crystal & space group & method & result \\
\hline
ordered Ba0.75Sr0.25SnO3 & Pmmm, orthorhombic & r²SCAN & mean Bader charge (Ba) 1.58 e; mean Bader charge (Sr) 1.65 e; mean Bader charge (Sn) 2.60 e; mean Bader charge (O) -1.40 e \\
TlEuC2O6 & C2/c, monoclinic & r²SCAN & field gradient Vzz (Tl) -4.17 ×10²¹ V/m²; field gradient's asymmetry (Tl) 0.94; field gradient Vzz (C) 2.84 ×10²¹ V/m²; field gradient's asymmetry (C) 0.25 \\
RhPt3Te8 & R-3m, rhombohedral & r2SCAN+rVV10 & colour CIELAB (L*) 76; colour CIELAB (a*) -1; colour CIELAB (b*) 3; colour CIELAB (C*) 3 \\
ordered K2Sn0.5Si0.5Se3 & P1, triclinic & r2SCAN+rVV10 & theoretical least direct gap with spin-orbit coupling 2.27 eV \\
GaCuCo2Sc4 & R-3m, rhombohedral & r²SCAN & states at the Fermi level per eV per atom of its element (Sc 3d) 0.55; states at the Fermi level per eV per atom of its element (Co 3d) 0.22; states at the Fermi level per eV per atom of its element (Cu 3d) 0.15; states at the Fermi level per eV per atom of its element (Ga 4s) 0.012; states at the Fermi level per eV per atom of its element (Ga 4p) 0.12 \\
Ti2Ir2PdCuAl2 & P-4m2 & r²SCAN & mean Bader charge (Ti) 1.53 e; mean Bader charge (Ir) -2.61 e; mean Bader charge (Pd) -1.09 e; mean Bader charge (Cu) -0.53 e; mean Bader charge (Al) 1.89 e \\
Y2ErK3O6 & C2/m, monoclinic & r²SCAN & distance to the next valence band 0.00 eV \\
Pd2PtZn8 & C2/m & r²SCAN & formation energy -0.4 eV per atom \\